Computed values

NbRuCo (P63/mmc), (11-20) surface, 8.4 Å film by DFT (r2SCAN) → WF 4.67 eV
Sc6Se5Zn (C2/m), (010) surface, 11.4 Å film by DFT (r2SCAN) → WF 2.92 eV
Al3Hf2Ru (P63/mmc), (10-10) surface, 9.0 Å film by vdW-DF-cx → WF 3.49 eV
LiC6 (P6/mmm), (10-10) surface, 3.7 Å film by DFT-PBEsol → WF 6.22 eV
S3SnTeZr, point defect Bi_S (site 1 of 3) in a sheet, 1 in 18 by AM05 (remark: doubtful) → WF 5.03 eV
Co2Cu3Ti3 (P-62m), (10-10) surface, 11.2 Å film by DFT-PBEsol → WF 3.97 eV
Fe2MnPt (I4/mmm), (100) surface, 7.2 Å film by MS1 (remark: not the ground state) → WF 4.27 eV
F6KRh (R-3m), (11-20) surface, 11.3 Å film by BLYP → WF 7.49 eV
Cd2Th (P6/mmm), (11-20) surface, 5.0 Å film by r²SCAN+D3(BJ)-ATM → WF 3.90 eV
BiCo2O6 (P-31m), (11-20) surface, 7.3 Å film by DFT (LDA) (remark: doubtful) → WF 6.53 eV
Al6Cu5Rh (Cmmm), (010) surface, 6.3 Å film by HISS (remark: doubtful) → WF 4.70 eV
C6Hf2Nb3Ti (C2/m), (100) surface, 4.8 Å film by vdW-DF-C09 → WF 3.45 eV
N4Sc4Zr (I4/m), (101) surface, 11.4 Å film by DFT (r2SCAN) → WF 2.98 eV
WInO4 (Cmmm), (010) surface, 14.1 Å film by BEEF-vdW → WF 4.74 eV
CuRh3 (I4/mmm), (100) surface, 7.5 Å film by DFT (r2SCAN) → WF 5.02 eV
AlNb2V3 (P63/mmc), (10-10) surface, 12.7 Å film by hybrid DFT (HSE06) → WF 3.93 eV
Ce2Pd2Pb (P4/mbm), (100) surface, 11.7 Å film by r²SCAN+SOC → WF 2.78 eV
Pd3Pt3Rh (R-3), (10-11) surface, 11.4 Å film by DFT-PBEsol → WF 5.43 eV
Ba9Ga4 (I4/m), (110) surface, 9.4 Å film by DFT-PBEsol → WF 2.29 eV
Mg4La2PtAg (Amm2), (010) surface, 11.0 Å film by rMGGAC → WF 3.13 eV
IrTaTi2 (P4/mmm), (110) surface, 6.5 Å film by DFT-PBEsol → WF 4.42 eV
ScAuIn, (11-20) film, about 9 Å thick, with Al for the outermost In by hybrid DFT (HSE06) → WF 4.28 eV
V4W5 (C2/m), (001) surface, 19.5 Å film by HSE12s → WF 3.48 eV
YTaN2 (Pnma), (010) surface, 6.4 Å film by DFT (r2SCAN) → WF 3.35 eV